First-principles data

With r2SCAN, we obtain for LiScZr11O23 (P1) a bulk modulus of 186 GPa.
Calculations on Ba3ZnNb32O56 (Pm) with r2SCAN yield a volume of 12.5 Å³ per atom.
With HSEsol, we obtain for Cd16Ge15As32Te (No. 81) an energy of formation of -0.10 eV per atom.
With r2SCAN+rVV10, without spin-orbit coupling, at 300 K, we obtain for AgCuMgSiTe4 (Pc) a density-of-states mass of the electrons of 0.82 mₑ and a density-of-states mass of the holes of 0.90 mₑ.